Relaxed structures from a DFT study of Al(CH3)3 adsorbed on Al/Sc-terminated Al3Sc(111) precovered with 2.5 (MeCp) per nm²

They can include metastable forms and reference structures, such as a clean host or a free molecule. Learned potentials proposed many of the starting structures, and made any amorphous part.

A slab (Al85C33H44Sc28), relaxed in rev-vdW-DF2 with the first 56 atoms held:
190
Lattice="15.3199 0 0 -7.66 13.2674 0 0 0 32.5" pbc="T T F"
Sc 0 0 6
Al 7.66 0 6
Al 2.736 0.948 6
Al 10.396 0.948 6
Sc 5.471 1.895 6
Al 13.131 1.895 6
Al 0.547 2.843 6
Al 8.207 2.843 6
Al 3.283 3.791 6
Sc 10.943 3.791 6
Al -1.641 4.738 6
Al 6.019 4.738 6
Sc 1.094 5.686 6
Al 8.754 5.686 6
Al -3.83 6.634 6
Al 3.83 6.634 6
Al -1.094 7.581 6
Sc 6.566 7.581 6
Al 1.641 8.529 6
Al 9.301 8.529 6
Sc -3.283 9.477 6
Al 4.377 9.477 6
Al -0.547 10.424 6
Al 7.113 10.424 6
Al -5.471 11.372 6
Sc 2.189 11.372 6
Al -2.736 12.32 6
Al 4.924 12.32 6
Al 6.019 0.316 8.364
Al 13.678 0.316 8.364
Al 1.094 1.264 8.364
Sc 8.754 1.264 8.364
Al 3.83 2.211 8.364
Al 11.49 2.211 8.364
Sc -1.094 3.159 8.364
Al 6.566 3.159 8.364
Al 1.641 4.107 8.364
Al 9.301 4.107 8.364
Sc 4.377 5.054 8.364
Al 12.037 5.054 8.364
Al -0.547 6.002 8.364
Al 7.113 6.002 8.364
Al 2.189 6.95 8.364
Sc 9.848 6.95 8.364
Al -2.736 7.897 8.364
Al 4.924 7.897 8.364
Sc 0 8.845 8.364
Al 7.66 8.845 8.364
Al -4.924 9.793 8.364
Al 2.736 9.793 8.364
Al -2.189 10.74 8.364
Sc 5.471 10.74 8.364
Al 0.547 11.688 8.364
Al 8.207 11.688 8.364
Sc -4.377 12.636 8.364
Al 3.283 12.636 8.364
Sc 12.061 0.656 10.694
Sc 2.183 2.521 10.728
Sc 7.679 4.406 10.725
Al 2.771 5.351 10.736
Sc -2.172 6.354 10.729
Al 0.571 7.311 10.735
Sc 3.294 8.196 10.704
Sc 8.726 10.118 10.708
Sc -1.108 12.011 10.687
Al 4.375 0.634 10.834
Al -0.554 1.618 10.762
Al 7.086 1.552 10.798
Al 9.874 2.506 10.842
Al 4.929 3.453 10.81
Al 12.578 3.496 10.836
Al -0.036 4.391 10.77
Al 10.409 5.345 10.786
Al 5.487 6.319 10.825
Al 8.192 7.282 10.808
Al -4.378 8.226 10.825
Al 5.993 9.164 10.845
Al 1.133 10.13 10.835
Al -3.838 11.017 10.794
Al 3.802 11.085 10.806
Al 6.516 11.982 10.761
Al -5.977 12.936 10.763
Al 1.657 12.924 10.766
Al -1.629 9.195 10.857
Sc 15.307 0 13.045
Al 8.184 2.709 13.03
Sc 1.105 5.682 13.027
Al 11.414 6.589 13.047
Al -2.817 12.236 13.04
Al 10.369 0.752 13.081
Al 2.658 0.873 13.136
Al 3.271 3.857 13.139
Al 5.963 4.703 13.091
Al 8.784 5.762 13.063
Al 3.776 6.566 13.084
Al -0.92 7.597 13.083
Al 9.316 8.504 13.096
Al 4.247 9.637 13.107
Al -0.39 10.48 13.13
Al 7.047 10.505 13.128
Al 0.137 13.186 13.098
Al 13.213 1.903 13.15
Al -1.592 4.741 13.192
Al -5.479 11.387 13.201
Al 0.545 2.846 13.296
Al 1.677 8.554 13.283
Al 4.893 12.326 13.253
Sc 5.424 1.847 13.592
Sc 10.908 3.752 13.594
Sc 6.513 7.605 13.552
Sc -3.213 9.384 13.619
Sc 2.179 11.358 14.44
H 9.215 1.821 15.528
H -2.936 6.73 15.485
H -0.761 8.267 15.524
C 5.353 0.416 15.635
C 9.914 2.645 15.615
H 4.079 7.039 15.647
C 5.135 7.31 15.63
C -2.948 7.812 15.574
C -1.787 8.629 15.566
H -2.283 12.599 15.582
C 4.183 1.225 15.746
C 9.58 4.019 15.729
H 8.576 4.437 15.729
C 5.653 8.632 15.71
H 5.073 9.548 15.747
H 8.804 9.845 15.664
H 3.158 0.859 15.807
H 7.511 0.941 15.845
C 6.478 1.265 15.787
H 11.882 1.589 15.82
C 11.324 2.523 15.768
H 6.167 5.336 15.827
C 6.237 6.416 15.751
C 7.417 7.19 15.898
C -4.058 8.633 15.915
C 7.059 8.568 15.896
C -2.192 9.953 15.892
C 4.581 2.568 15.982
C 6.004 2.59 15.971
C 11.864 3.817 16.024
C 10.781 4.736 15.972
H -1.341 3.376 16.1
H 2.635 3.498 16.111
H 3.981 4.655 16.088
H 8.413 6.795 16.091
H 10.246 8.282 16.075
C -3.59 9.957 16.147
H -1.516 10.783 16.073
H -5.053 11.584 16.065
H 5.354 11.819 16.103
H 6.63 3.444 16.216
H 10.832 5.795 16.206
H -1.721 5.098 16.322
C 7.92 9.719 16.307
H 7.361 10.664 16.272
C 3.671 3.664 16.445
C -2.071 4.077 16.533
H 0.591 9.562 16.505
C 1.297 10.386 16.541
C 2.707 10.258 16.629
C 0.981 11.765 16.571
H -0.015 12.198 16.573
H 3.242 9.315 16.687
C 3.275 11.559 16.729
C 2.2 12.485 16.676
H 9.964 0.294 16.789
C -4.356 11.091 16.764
C 4.711 11.912 16.995
H -3.67 11.859 17.144
H 8.277 9.574 17.341
H 4.792 12.953 17.341
H 3.663 3.696 17.549
H -2.049 3.947 17.63
H -4.95 10.727 17.615
H 5.134 11.263 17.779
H -0.207 5.708 19.366
H 0.168 3.988 19.652
H 1.455 5.192 19.691
C 0.401 5.017 19.972
Al 0.168 5.272 21.91
H -1.531 7.207 22.062
H 0.098 7.796 22.37
C -0.588 6.957 22.577
H 0.899 2.895 22.683
C 0.757 3.876 23.16
H 1.724 4.155 23.613
H -0.786 6.956 23.659
H 0.055 3.748 23.999
